Simulation summary

Q: What does DFT-PBEsol give for BaMg2PNO8 (P3) (remark: doubtful)?
A: The directional harmonic mean hole mass ⟨1/mh*⟩⁻¹ is 4.327 m_e.

Q: What does hybrid DFT (HSE06) give for ScIn3Ga2Al4N10 (C2)?
A: The E_mix (ref. In2GaAl2N5 and Sc2GaAl2N5, both I-4m2) is -3.891 meV/atom.

Task: estimate the DFT (r2SCAN) result for Os substituting for Ru in Ta2Ru (P-3m1) (1 in 12).
Answer: electronic density of states near the Fermi level (within about 0.4 eV) 0.423 states/eV per atom

Task: estimate the WC result for a (010)-oriented surface of cadmium zinc telluride Cd2ZnTe3 (Cc) (13.5 Å film).
Answer: theoretical bandgap energy 1.38 eV

Q: What does hybrid DFT (HSE06) give for the (010) surface of GaAlS3 (Pnma) (7.1 Å film)?
A: The E_surf is 0.42 J/m2.

Q: What does hybrid DFT (HSE06) give for a (110)-oriented surface of cobalt silicide Co5Si (P4/mmm) (9.1 Å film) (remark: doubtful: the cells may be in different spin or electronic states, so their differences needn't come from the stated change)?
A: The WF is 4.35 eV.

Q: What does MS-PBEl give for a neutral vacancy on the carbon sublattice (v_C) (next to 3 Ti and 3 V) in titanium tantalum vanadium carbide Ti4TaV3C4 (R3m) (24-atom cell) (remark: doubtful: the average over energy may be far from the value at the Fermi level itself, and can even change the other way)?
A: The electronic density of states near the Fermi level (within about 0.4 eV) is 0.817 states/eV per atom.

Q: What does DFT (r2SCAN) give for a substitutional titanium impurity at the silicon site (Ti_Si) in cobalt silicide Co3Si (P6_3/mmc) (1 in 6)?
A: The substitution energy is 0.45 eV.